First-principles data

We ran RPBE//rev-vdW-DF2 on the surface species Al(C₂H₅)₂(pentane-2,4-dionato) on aluminum/rhodium-terminated RhAl(110) (acac: acetylacetonate) (remark: the same calculation in rev-vdW-DF2 missed its lab check) and found that its surface binding energy of the adsorbate, Eb (negative if bound) is 0.82 eV and its E_f (vs. Al(s), CH₄(g), H₂O(g), H₂(g)) is 8.54 eV.
When OH adsorption on chlorinated monoclinic HfO₂(1̄11) bearing 2.3 μ1-Cl and 6.9 μ2-Cl per nm² (molecularly adsorbed at 0.76 per nm²) is calculated with r2SCAN+rVV10 (remark: not checked against measurements; a bond of the surface opens), the adsorption energy, negative when adsorption is favourable is -2.03 eV.
We ran RPBE-D3//r2SCAN+rVV10 on ZrCl₄/β-Si₃N₄(0001) with 6.0 NH₂ and 6.0 NH per nm² (molecularly adsorbed at 0.67 per nm²) (remark: not checked against measurements) and found that its adsorption energy, negative when adsorption is favourable is -1.23 eV.
When HF adsorbed on GaN(0001), with OH on three in four of the top Ga atoms and H2O on the rest (coverage 0.95 per nm², intact) is calculated with RPA+rSE@PBEsol//r2SCAN+rVV10 (remark: not checked against measurements; the slab has an unscreened polarization field; the surface is metastable, as it has a lower form), the adsorption energy, negative when adsorption is favourable is -0.85 eV.
We ran rev-vdW-DF2//r2SCAN+rVV10 on HfI4 adsorbed on hydroxylated α-Al2O3(0001), with 15.3 bridging OH per nm² (coverage 0.73 per nm², intact) (remark: not checked against measurements) and found that its adsorption energy, negative when adsorption is favourable is -2.52 eV.
We ran vdW-DF2 on TiBr₄ on clean Rh(111) (molecularly adsorbed at 1.01 per nm²) (remark: the same calculation in r2SCAN+rVV10 missed its lab check; partly dissociated, with a bond stretched by over 18%) and found that its adsorption energy, negative when adsorption is favourable is -1.88 eV.
We ran r2SCAN+rVV10//rev-vdW-DF2 on MoOCl₂/MoSi₂(101̄1) (hexagonal phase, Si termination) (remark: the same calculation in rev-vdW-DF2 missed its lab check) and found that its surface binding energy of the adsorbate, Eb (negative if bound) is -4.38 eV and its E_f (vs. Mo(s), HCl(g), H₂O(g), H₂(g)) is -3.42 eV.
When HF on F/H-terminated AlN(101̄0) (one F atop every surface Al, one H atop every surface N) (molecularly adsorbed at 1.08 per nm²) is calculated with rev-vdW-DF2//r2SCAN+rVV10 (remark: not checked against measurements), the adsorption energy, negative when adsorption is favourable is -0.45 eV.
When SiH₄/C54-TiSi₂(111) (Si termination, N(CH₃)₂ precoverage 3.7 nm⁻²) (surface cell area 1.36 nm²) is calculated with r2SCAN+rVV10//rev-vdW-DF2 (remark: the same calculation in rev-vdW-DF2 missed its lab check on clean surfaces; an adsorbed state may be short-lived; it may split as it lands), the surface binding energy of the adsorbate, Eb (negative if bound) is -0.23 eV.
We ran RPBE-D3//r2SCAN+rVV10 on ethylenediamine adsorbed on α-cristobalite SiO2(101) with 4.9 single silanols per nm² (molecularly adsorbed at 0.61 per nm²) (remark: the same calculation in r2SCAN+rVV10 missed its lab check) and found that its adsorption energy, negative when adsorption is favourable is -1.06 eV.
We ran RPA@PBEsol//r2SCAN+rVV10 on AlCl₃ adsorbed on Si(111) with monolayer CH₃ termination of the top Si atoms (molecularly adsorbed at 0.87 per nm²) (remark: not checked against measurements; counts from the monomer, though the vapour can be largely dimers) and found that its adsorption energy, negative when adsorption is favourable is -0.39 eV.
When MeCpH adsorbed on Si-terminated PtSi(011) (axes b < a < c) (MeCpH: 1-methylcyclopentadiene) is calculated with r2SCAN+rVV10//rev-vdW-DF2 (remark: the same calculation in rev-vdW-DF2 missed its lab check), the surface binding energy of the adsorbate, Eb (negative if bound) is -2.57 eV and the formation energy relative to CH₄(g) and H₂(g) is 4.74 eV.
When H₂O on the (111) face of fluorinated bixbyite Y₂O₃ with 3.1 bridging F/nm² (molecularly adsorbed at 0.52 per nm²) is calculated with rev-vdW-DF2//r2SCAN+rVV10 (remark: not checked against measurements), the adsorption energy, negative when adsorption is favourable is -1.01 eV.
We ran optB88-vdW//rev-vdW-DF2 on adsorbed Cl atom on Cl-precovered Ru(0001), precoverage 7.9 × 10¹⁴ cm⁻² (surface cell area 1.02 nm²) (remark: the same calculation in rev-vdW-DF2 missed its lab check on clean surfaces) and found that its surface binding energy of the adsorbate, Eb (negative if bound) is -2.60 eV and its change in E_ads with respect to the pristine surface (positive = less strongly bound) is 1.33 eV.
When SiMe3(NMe2) adsorbed on TiN(111), with a full layer of O in the places of the next N (coverage 1.08 per nm², intact) is calculated with r2SCAN+rVV10 (remark: not checked against measurements; an idealized termination; a bond of the surface opens), the adsorption energy, negative when adsorption is favourable is -1.30 eV.
When SiH2(NEt2)2 adsorbed on 4H-SiC(0001), with one OH on each top Si atom (molecularly adsorbed at 0.56 per nm²) is calculated with RPBE-D3//r2SCAN+rVV10 (remark: not checked against measurements; an idealized termination), the adsorption energy, negative when adsorption is favourable is -0.63 eV.